MgZn3S3Te (R3m)
functional: PET-OMat-S (machine-learned potential)
Voigt–Reuss–Hill shear modulus: 26.80 GPa
Young's modulus E in the Hill approximation: 69.08 GPa
elastic stiffness constant C11: 90.86 GPa
elastic stiffness constant C12: 34.08 GPa
elastic stiffness constant C13: 31.91 GPa
elastic stiffness constant C33: 114.7 GPa